Q: What does r2SCAN-D4//ωB97X-D3(BJ) give for NiPr₂(g) dissociating to CH₃CHNCH(CH₃)₂(g) and CH₃(g) (parent molecule: diisopropylaminyl radical) (remark: not checked against measurements)?
A: The bond dissociation energy at 0 K is 0.79 eV.

Task: estimate the CCSD(T)//ωB97X-D3(BJ) result for the gas-phase dissociation GeMe(NH2)2 → Ge(NH2)2 + CH3 (remark: not checked against measurements).
Answer: bond dissociation energy at 0 K 1.01 eV

Task: estimate the r2SCAN-D4//ωB97X-D3(BJ) result for CF₃CHF → CF₃CF + H (gas phase) (parent molecule: 1,2,2,2-tetrafluoroethyl radical) (remark: not checked against measurements).
Answer: bond dissociation energy at 0 K 4.39 eV

Q: What does B2GP-PLYP-D3(BJ)//ωB97X-D3(BJ) give for Mn(OH)(CO)₃(g) dissociating to Mn(OH)(CO)₂(g) and CO(g) (remark: not checked against measurements; a ground state's spin is unsure; spin-contaminated)?
A: The bond dissociation energy at 0 K is 2.34 eV.

Task: estimate the PBE0-D3(BJ)//ωB97X-D3(BJ) result for the gas-phase dissociation GaCl2(NHtBu) → GaCl(NHtBu) + Cl (remark: not checked against measurements).
Answer: bond dissociation energy at 0 K 4.27 eV

Task: estimate the r2SCAN-D4//ωB97X-D3(BJ) result for Co(SiCl₃)(CO)₃(g) dissociating to Co(CO)₃(g) and SiCl₃(g) (remark: not checked against measurements; the double hybrid and the other functionals disagree).
Answer: bond dissociation energy at 0 K 2.42 eV

Q: What does r2SCAN-D4//ωB97X-D3(BJ) give for the gas-phase dissociation MeOH → CH3 + OH (parent molecule: methanol) (remark: not checked against measurements)?
A: The bond dissociation energy at 0 K is 3.61 eV.

Task: estimate the r2SCAN-D4//ωB97X-D3(BJ) result for the gas-phase dissociation MoO2Cl(OH) → MoO2(OH) + Cl (remark: not checked against measurements).
Answer: bond dissociation energy at 0 K 4.44 eV

Q: What does PBE0-D3(BJ)//ωB97X-D3(BJ) give for the gas-phase dissociation TaCl4(NEtMe) → TaCl3(NEtMe) + Cl (remark: not checked against measurements)?
A: The bond dissociation energy at 0 K is 3.76 eV.

Q: What does B2GP-PLYP-D3(BJ)//ωB97X-D3(BJ) give for the gas-phase dissociation SiCl3(OCH2CF3) → SiCl2(OCH2CF3) + Cl (remark: not checked against measurements)?
A: The bond dissociation energy at 0 K is 4.71 eV.

Task: estimate the B2GP-PLYP-D3(BJ)//ωB97X-D3(BJ) result for the gas-phase dissociation SiMe3Cl → SiMe2Cl + CH3 (remark: not checked against measurements).
Answer: bond dissociation energy at 0 K 3.86 eV

Task: estimate the r2SCAN-D4//ωB97X-D3(BJ) result for the gas-phase dissociation Ni(C2Me2)(CO)3 → Ni(CO)3 + MeC≡CMe (C2Me2: 2-butyne) (remark: not checked against measurements).
Answer: bond dissociation energy at 0 K 0.79 eV

Task: estimate the PBE0-D3(BJ)//ωB97X-D3(BJ) result for ZrFCl₃ → ZrFCl₂ + Cl (gas phase) (remark: not checked against measurements).
Answer: bond dissociation energy at 0 K 4.91 eV

Task: estimate the ωB97M-V//ωB97X-D3(BJ) result for the gas-phase dissociation MoCp2(OMe) → MoCp2 + OCH3 (remark: not checked against measurements).
Answer: bond dissociation energy at 0 K 2.64 eV

Q: What does PBE0-D3(BJ)//ωB97X-D3(BJ) give for Fe(CO)₄(PH₃)(g) dissociating to Fe(CO)₄(g) and PH₃(g) (remark: not checked against measurements; the double hybrid and the other functionals disagree; a ground state's spin is unsure)?
A: The bond dissociation energy at 0 K is 1.31 eV.

Task: estimate the B2GP-PLYP-D3(BJ)//ωB97X-D3(BJ) result for the gas-phase dissociation ZnMe(SH) → Zn(SH) + CH3 (remark: not checked against measurements).
Answer: bond dissociation energy at 0 K 3.06 eV

Task: estimate the PBE0-D3(BJ)//ωB97X-D3(BJ) result for the gas-phase dissociation GaMe2Cl → GaMeCl + CH3 (remark: not checked against measurements).
Answer: bond dissociation energy at 0 K 3.09 eV

Task: estimate the ωB97M-V//ωB97X-D3(BJ) result for the gas-phase dissociation SnCl3(acac) → SnCl3 + acac (acac: acetylacetonato) (remark: not checked against measurements).
Answer: bond dissociation energy at 0 K 3.09 eV

Q: What does PBE0-D3(BJ)//ωB97X-D3(BJ) give for the gas-phase dissociation SiMe → Si + CH3 (remark: not checked against measurements)?
A: The bond dissociation energy at 0 K is 2.97 eV.

Task: estimate the ωB97M-V//ωB97X-D3(BJ) result for the gas-phase dissociation SeCl(OEt) → Se(OEt) + Cl (remark: not checked against measurements).
Answer: bond dissociation energy at 0 K 2.64 eV

Task: estimate the CCSD(T)//ωB97X-D3(BJ) result for the gas-phase dissociation Bi(NH2) → Bi + NH2 (remark: not checked against measurements).
Answer: bond dissociation energy at 0 K 1.92 eV

Q: What does ωB97M-V//ωB97X-D3(BJ) give for the gas-phase dissociation SiI(NMe2)2 → Si(NMe2)2 + I (remark: not checked against measurements)?
A: The bond dissociation energy at 0 K is 1.32 eV.

Task: estimate the B2GP-PLYP-D3(BJ)//ωB97X-D3(BJ) result for the gas-phase dissociation C2F5I → CF2ICF2 + F (parent molecule: pentafluoroiodoethane) (remark: not checked against measurements).
Answer: bond dissociation energy at 0 K 5.12 eV

Task: estimate the r2SCAN-D4//ωB97X-D3(BJ) result for MoO₂(NH₂)(g) dissociating to MoO₂(g) and NH₂(g) (remark: not checked against measurements).
Answer: bond dissociation energy at 0 K 4.12 eV

Q: What does r2SCAN-D4//ωB97X-D3(BJ) give for the gas-phase dissociation BMeF → BF + CH3 (remark: not checked against measurements)?
A: The bond dissociation energy at 0 K is 2.36 eV.

Q: What does PBE0-D3(BJ)//ωB97X-D3(BJ) give for the gas-phase dissociation CF2Br2 → CF2Br + Br (remark: not checked against measurements)?
A: The bond dissociation energy at 0 K is 2.66 eV.

Task: estimate the B2GP-PLYP-D3(BJ)//ωB97X-D3(BJ) result for WOCl₄(AsH₃)(g) dissociating to WOCl₄(g) and AsH₃(g) (remark: not checked against measurements).
Answer: bond dissociation energy at 0 K 0.52 eV

Q: What does r2SCAN-D4//ωB97X-D3(BJ) give for ZnI₂ → ZnI + I (gas phase) (remark: not checked against measurements)?
A: The bond dissociation energy at 0 K is 3.17 eV.

Q: What does PBE0-D3(BJ)//ωB97X-D3(BJ) give for the gas-phase dissociation AlH2(NMe3) → AlH(NMe3) + H (remark: not checked against measurements)?
A: The bond dissociation energy at 0 K is 2.55 eV.

Q: What does B2GP-PLYP-D3(BJ)//ωB97X-D3(BJ) give for the gas-phase dissociation Hmmp → mmp + H (parent molecule: 1-methoxy-2-methyl-2-propanol, mmp: 1-methoxy-2-methyl-2-propoxyl radical) (remark: not checked against measurements)?
A: The bond dissociation energy at 0 K is 4.49 eV.

Q: What does ωB97M-V//ωB97X-D3(BJ) give for the gas-phase dissociation Ru(allyl)Cl(CO) → Ru(allyl)(CO) + Cl (remark: not checked against measurements)?
A: The bond dissociation energy at 0 K is 3.89 eV.

Task: estimate the B2GP-PLYP-D3(BJ)//ωB97X-D3(BJ) result for the gas-phase dissociation MoCl4(OMe) → MoCl4 + OCH3 (remark: not checked against measurements).
Answer: bond dissociation energy at 0 K 2.48 eV